First-principles data

zinc-blende InP [F-43m], As on In's site, charge +1, spin 1/2, about Td symmetry, nucleus: P with 1 As at 2.47 Å and 3 In at 2.60 Å, with the most spin, mean of 4 alike / r2SCAN on HSE06 geometries (remark: the isotropic part lacks core polarization) / ³¹P isotropic hyperfine interaction a_iso: 245 MHz / ³¹P anisotropic hyperfine coupling constant b (A∥ = a + 2b): 53.8 MHz
GaP, V(Ga)-N(P) pair, charge -2, spin 1/2, about C1 symmetry, nucleus: P with 3 Ga at 2.34 to 2.37 Å, with the most spin / DD-PBE0 on HSE06 geometries (remark: the isotropic part lacks core polarization) / ³¹P isotropic hyperfine interaction a_iso: 470 MHz / ³¹P anisotropic hyperfine coupling constant b (A∥ = a + 2b): 124 MHz